Computed values

Ta8B3C (P422) | DFT-r2SCAN (remark: doubtful: the cell and its end members may not have kept one structure) | mixing energy relative to Ta2B and Ta2C in the I4/mcm structure -5.918 meV/atom